Calculated properties

Calculations on rhombohedral Cd4S5Te2Zn3 in R3m with DFT (r2SCAN) yield a lattice parameter a of 4.119 Å and a c of 72.32 Å.